hexagonal boron nitride, Si–vacancy defect pair (Si_B–V_B), at the measured lattice, charge -1, spin 1/2, about C1 symmetry, nucleus: B with 3 N at 1.39 to 1.47 Å, 3.89 Å from the atom with the most spin | r²SCAN on HSE06 geometries | boron-11 quadrupole coupling constant (QCC) 3.49 MHz | N↑ − N↓ in the atom's Voronoi cell 0.011 electrons